First-principles data

ScBiTe3 (11-20) surface (space group R3m) | r²SCAN+rVV10 | surface energy: 0.67 J/m²
TaVC2 (space group R-3m), (10-14) surface | DFT-PBEsol | surface energy: 1.68 J/m²
Ta6C3N (11-23) surface (space group R3) | DFT-r2SCAN | surface energy: 2.67 J/m²
SnPb3O8 (013) surface (space group Immm) | DFT-r2SCAN | surface energy: 1.09 J/m²